* amorphous HfO2 with 6.7 OH per nm², reaction [C5H7O2]* + HfCl4 → Cl* + [C5H7O2]HfCl3* at a full inhibitor layer of acetylacetone (enol) (bound by Hacac + OH* → C5H7O2* + H2O; 3.3 per nm²), 1.19 nm² cell, gas at 10 Pa: transition-state theory on optB88-vdW//r2SCAN+rVV10 (remark: not checked against measurements; from a constrained structure, not a true saddle; one patch of a glass that a learned potential made; the top may be a constrained point on the way into the layer; with estimated vibrations) Arrhenius activation energy of the reaction from the adsorbed state at 250 °C 0.18 eV, decadic logarithm of the rate coefficient in s⁻¹ for reaction out of the adsorbed state at 250 °C 11.7, log10 of the site-normalised forward rate (s⁻¹) at 250 °C, reverse step neglected 2.9
* ZnF2(110), reaction ZnH* + F* + H2(g) → ZnH2* + HF(g) at a top Zn atom (originally bonded to 5 F), 1.65 nm² cell: rev-vdW-DF2//r2SCAN+rVV10 (remark: not checked against measurements; a state may be metastable) energy change on ligand uptake 1.24 eV
* amorphous 3:1:1 indium-gallium-zinc oxide, In atom (bonded to 7 O; 3.68 Å from the defect) at an O vacancy holding one H (charge -1; as H on metal; the missing O was bonded to 2 In and 2 Zn; nearest metals Ga at 1.6 Å, In at 1.6 Å, Zn at 2.1 Å, Ga at 3.2 Å and Zn at 3.4 Å): LAK on r2SCAN geometries (remark: such values missed their lab check, which had only other elements; a learned potential made the glass; it may ionize in a larger cell; metals trap two of the electrons, and in HSE06 such forms are almost never as stable as charge +1; the sign means little, as η is near 1) nuclear quadrupole interaction constant C_Q(¹¹⁵In) -182 MHz
* 4H-carborundum, Ta on the Si site (Ta$_{\mathrm{Si}}$), site 2a, first shell 4 × C at 1.88 Å on average, μ$_i$ = μ$_i$(elemental): HSE06 (remark: a lower state may be missing; a hybrid suits this metal reservoir poorly; not checked against measurements) ΔH$_f$ (E$_F$ = E$_{VBM}$ + E$_g$/2) 2.46 eV, q minimizing the formation energy E$_f$(q) at E$_F$ = E$_g$/2 above the VBM 1 e, ΔE$_f$(q = +1) with the Fermi energy at the VBM 0.89 eV, ΔE$_f$(q = 0) with the Fermi energy at the VBM 3.40 eV, ΔE$_f$(q = -1) with the Fermi energy at the VBM 6.51 eV